According to r2SCAN, F2 I1 Na1 O2 (110) (Cmcm, no. 63) (outermost layer F, subsurface I, 2 O and F) has an E_surf of 0.36 J/m2.
At the r2SCAN level, As1 O4 Tl3 (10-10) (P63, no. 173) (outermost layer Tl, subsurface O and Tl) shows an E_surf of 0.16 J/m2.
According to r2SCAN+rVV10, Bi3 La5 (0001) (P63/mcm, no. 193) (outermost layer half a layer of La, subsurface La3Bi3) has an E_surf of 0.88 J/m2.
At the r2SCAN level, ordered MgSn0.5Ge0.5N2 (110) (Pmn21, no. 31) (outermost layer SnN, subsurface Mg) shows an E_surf of 1.76 J/m2.
At the r2SCAN+U level, B1 Fe1 Mn1 O4 (210) (Pnma, no. 62) (outermost layer 3 O, subsurface O) shows an E_surf of 0.72 J/m2.
At the r2SCAN+rVV10 level, the (120) surface of Sr5In2Bi6 (Pbam) (ending in half a plane of Sr over SrBi) shows an E_surf of 0.52 J/m2.
According to r2SCAN+U, B1 Cr1 O4 Pb1 (101) (Pnma, no. 62) (outermost layer O, subsurface B, Pb, 2 O, Pb and O) has an E_surf of 1.00 J/m2.
At the r2SCAN level, the (010) surface of TaW3 (Cmcm) (ending in TaW3 over TaW3) shows an E_surf of 3.37 J/m2.